With r2SCAN, we obtain for a neutral Pd vacancy (next to 2 Ag and 10 Pd) in Pd7Ag (Fm-3m) (32-atom cell) a density of states within about 0.4 eV of the Fermi level of 1.322 states/eV per atom.

With HSE06, we obtain for the K2PuCl6(1 1 0) surface (#12) (film 17.6 angstroms in thickness) a largest spin moment on one atom of 4.248 μB.

With PBEsol, we obtain for the Nb2V3Mo2(0001) surface (#166) (film 18.7 angstroms in thickness) a work function of 3.91 eV.

With PBEsol, we obtain for BaPbCl4 (#123) a mean electron effective mass of 0.43 m_e.

With AM05, we obtain for a (11-20)-oriented film of CaGe2 (calcium digermanide) (film thickness ~10 Å) a work function of 3.30 eV.

Calculations on Sr2CaLaTe4 (#10) with r2SCAN+SOC yield a volume of 35.3 Å³/atom.

With LDA, we obtain for a neutral Bi vacancy in Pd5BiSe (P4/mmm) (28-atom cell, from the pure elements) (remark: doubtful: it includes the strain energy of another functional's geometry) a formation energy of 3.10 eV.

With PBEsol, we obtain for the Ni3Cu4(1 0 0) surface (#12) (film 8.2 angstroms in thickness) a computed band gap of 0.00 eV.